Calculations on Li$_2$O (P4$_2$/mnm) with WC yield a calculated energy band gap of 3.49 eV. Measurements on Li2O (Fm-3m) find a band gap of 8.0 eV (single crystal).